DFT results

Formula, Symmetry, Case, Theory, Calculated smallest direct gap [eV], Hole mass (harmonic mean over directions) [m_e]
ordered Rb0.5Li0.5HBrCl, C2, "under uniaxial strain of +2.4% in the [010] direction, other dimensions fixed", HSE06, 5.646, 1.823